Σ11 (113)[1-10] symmetric tilt grain boundary in fcc Ir, pulled along its normal at 0 K with the lateral lattice held, 22-site bicrystal 2.7 Å across at its narrowest with boundaries 13 Å apart by RPBE (remark: not checked against measurements) => change in the ideal tensile strength from the perfect crystal's (that being pulled the same way in its smallest cell) -25.8 %
the Σ5 (310)[001] symmetric tilt grain boundary in bcc Mo, pulled along its normal at 0 K with the lateral lattice held, 26-site bicrystal 3.2 Å across at its narrowest with boundaries 13 Å apart by RPBE (remark: not checked against measurements) => change in the ideal tensile strength from the perfect crystal's (that being pulled the same way in its smallest cell) -19.5 %
Σ3 (111)[1-10] symmetric tilt grain boundary in CsCl-type NiAl, pulled along its normal at 0 K with the lateral lattice held, 32-site bicrystal 4.0 Å across at its narrowest with boundaries 14 Å apart by RPBE (remark: not checked against measurements) => change in the ideal tensile strength from the perfect crystal's (that being pulled the same way in its smallest cell) -12.5 %